Simulation summary

| Formula | Case | Functional | Remark | Formation energy referenced to gas-phase H2O and H2 [eV] |
|---|---|---|---|---|
| atomic O adsorbed on Ru(0001) precovered with 0.6 cymene per nm² | 1.59 nm² cell, cymene: p-cymene | RPBE//rev-vdW-DF2 | the same calculation in rev-vdW-DF2 missed its lab check on clean surfaces | -0.24 |